Computed values

Al2Te5 (C2/m), I on Te's site, site 4i at 0.41 0 0.12 by HSE06 → transition level above valence band (+1/-1) 1.12 eV, transition level below conduction band (+1/-1) 0.30 eV
ordered CdGe0.5Si0.5P2 (#82), substitutional As impurity at the Si site by DD-RSH-CAM → transition level above valence band (+1/0) 1.53 eV, transition level below conduction band (+1/0) 0.56 eV, transition level above valence band (0/-1) 1.68 eV, transition level below conduction band (0/-1) 0.41 eV
zinc silicate (#122), substitutional Nd impurity at the Zn site by HSE06 (remark: 4f levels left out) → transition level above valence band (+1/0) 4.67 eV, transition level below conduction band (+1/0) 0.06 eV
defect chalcopyrite zinc gallium telluride (#82), Te-on-Zn antisite defect by HSE06 → transition level above valence band (-1/-2) 1.49 eV, transition level below conduction band (-1/-2) 0.32 eV
orthorhombic ZnSb (Pbca), Sn on Sb's site by DD-RSH-CAM → transition level above valence band (0/-1) 0.00 eV, transition level below conduction band (0/-1) 0.58 eV
BaMgBiF (P4/nmm), Al on Mg's site by r2SCAN+rVV10 with HSE06 band edges → transition level above valence band (+1/0) 1.48 eV, transition level below conduction band (+1/0) 0.02 eV
BaY4Si5O17 (#11), substitutional F impurity at the O site, Wyckoff 4f, x = 0.36, y = 0.67, z = 0.7 by r2SCAN with HSE06 band edges → transition level above valence band (+1/-1) 4.94 eV, transition level below conduction band (+1/-1) 1.70 eV
rock salt strontium oxide (#225), substitutional Y impurity at the Sr site by HSE06 → transition level above valence band (+1/0) 4.77 eV, transition level below conduction band (+1/0) 0.02 eV
ordered Ba0.25Sr0.75O (#65), vacant Sr site, Wyckoff 4f, x = 0.25, y = 0.25, z = 0.5 by r2SCAN with HSE06 band edges (remark: further charges may be stable) → transition level above valence band (-1/-2) 1.07 eV, transition level below conduction band (-1/-2) 3.10 eV
spinel ZIS, S-on-Zn antisite defect by DD-RSH-CAM → transition level above valence band (+4/+3) 0.25 eV, transition level below conduction band (+4/+3) 2.52 eV, transition level above valence band (+3/+2) 0.53 eV, transition level below conduction band (+3/+2) 2.24 eV, transition level above valence band (+2/+1) 0.77 eV, transition level below conduction band (+2/+1) 2.00 eV
zinc-blende SiGe (F-43m), C on Si's site next to P on Si's site, an ordered alloy by HSE06 (remark: C_Si–P_Si(+1) can rearrange into a lower defect; C_Si–P_Si(0) can rearrange into a lower defect; at or just beyond a band edge in HSE06) → transition level above valence band (+1/0) 1.12 eV, transition level below conduction band (+1/0) -0.03 eV
monoclinic Cu2SiS3, substitutional Ni impurity at the Cu site, on the 4a site, fractional coordinates 0, 0.25, 0.5 by r2SCAN with HSE06 band edges → transition level above valence band (+1/0) 0.73 eV, transition level below conduction band (+1/0) 1.72 eV, transition level above valence band (0/-1) 1.67 eV, transition level below conduction band (0/-1) 0.78 eV
TeSe2 (#166), substitutional Br impurity at the Se site by r2SCAN+rVV10 with HSE06 band edges → transition level above valence band (+1/0) 0.41 eV, transition level below conduction band (+1/0) 0.00 eV
CdI2-type tin diselenide, substitutional Ga impurity at the Sn site by r2SCAN+rVV10 with HSE06 band edges → transition level above valence band (0/-1) 0.52 eV, transition level below conduction band (0/-1) 0.78 eV
K-phase YSiO2N (#15), vacant O site, 8f site at (0.14, 0.15, 0.2) by r2SCAN with HSE06 band edges (remark: further charges may be stable; By its imaginary polar vibration the perfect crystal would distort at 0 K, and these numbers are for the undistorted form) → transition level above valence band (+2/+1) 2.52 eV, transition level below conduction band (+2/+1) 3.25 eV, transition level above valence band (+1/0) 2.81 eV, transition level below conduction band (+1/0) 2.96 eV
β-LiAsSe2, vacant Se site, on the 4a site, fractional coordinates 0.01, 0.26, 0.52 by r2SCAN with HSE06 band edges (remark: further charges may be stable) → transition level above valence band (+2/+1) 0.50 eV, transition level below conduction band (+2/+1) 0.78 eV, transition level above valence band (+1/0) 1.13 eV, transition level below conduction band (+1/0) 0.16 eV